DFT results

- HfZr<sub>2</sub>N (No. 71): DFT-HSE06 (remark: doubtful: it includes the strain energy of another functional's geometry) E<sub>form</sub> -0.99 eV/atom
- PbBi<sub>2</sub>Po<sub>4</sub> (No. 166), sheet, 1-layer: PET-MAD-S 1.6 (machine-learned potential) (remark: doubtful: it includes the strain energy of another functional's geometry) E<sub>form</sub> -0.12 eV/atom
- Zn4SeS3 (Cm): DFT (LDA) (remark: doubtful: it includes the strain energy of another functional's geometry) E<sub>form</sub> -0.82 eV/atom
- Cs3Ag2I (C2/c): DFT-r2SCAN E<sub>form</sub> -0.52 eV/atom
- TaPdZn<sub>2</sub> (No. 123): DFT-PBEsol E<sub>form</sub> -0.24 eV/atom
- MgScZr (P4/nmm): DFT-r2SCAN E<sub>form</sub> -0.04 eV/atom
- Al<sub>2</sub>BP<sub>2</sub>As (No. 119): DFT-PBEsol E<sub>form</sub> -0.23 eV/atom
- RbVN<sub>2</sub> (No. 227): DFT-r2SCAN E<sub>form</sub> -0.94 eV/atom